| compound | symmetry | system | theory | remark | result |
|---|---|---|---|---|---|
| GaInO3 | R3c | (11-20) surface, 10.5 Å film | HSE06@PBE | - | electron affinity 5.3 eV |
| C54-titanium disilicide | - | (010) surface, 10.2 Å film | DFT (PBEsol) | - | surface energy 2.2 J/m² |
| PtS2Se2Sn | Pm | 2D sheet, 2 layers | SevenNet-l3i5+D3(BJ) (machine-learned potential) | - | cleavage energy E_cl 0.5 J/m² |
| Ba5Si3 | P4/ncc | La substituting for Ba (13-fold site), 1 in 20 | vdW-DF-cx | - | average DOS within approximately ±0.4 eV of the Fermi level 0.594 states/eV per atom |
| GeSiZr2 | Pmn2_1 | (100) surface, 5.7 Å film | r2SCAN+D3(BJ) | - | surface energy 2.0 J/m² |
| SbScSe2Te | R3m | 2D sheet, 2 layers | DFT-LDA | - | cleavage energy E_cl 0.6 J/m² |
| C40 niobium disilicide | P6_222 | (0001) surface, 4.4 Å film | r2SCAN meta-GGA | - | surface energy 2.2 J/m² |
| NbTaTc2 | Fm-3m | - | LDA (VWN) | doubtful | average DOS within approximately ±0.2 eV of the Fermi level 0.335 states/eV per atom |